According to DFT-LDA, SnIn (Pmmn, No. 59) has an electronic density of states near the Fermi level (within about 0.4 eV) of 0.467 states/eV per atom. At the DFT (PBEsol) level, a neutral As vacancy in LaPtAs (P63/mmc) (36-atom cell) shows an electronic density of states near the Fermi level (within about 0.4 eV) of 0.351 states/eV per atom.